Simulation summary

DFT (r2SCAN) predicts that tetragonal Ni-Al compound NiAl₅ (I4/mcm) has a CIE L* of 86, a CIELAB a* of 0.00, a yellowness (b*) of -2 and a CIE 1976 a,b chroma of 2.